Simulation summary

When Si at an interstitial site in Ge (charge state +2) is calculated with PBEsol (remark: from a small supercell, whose images affect the defect strongly; the host's gap nearly or wholly closes in this functional), the stretching force constant between Si and Ge (the 4 nearest Ge) is 3.2 eV/Å² and the stretching force constant between Si and Ge (the 5th to 10th nearest Ge) is 1.4 eV/Å².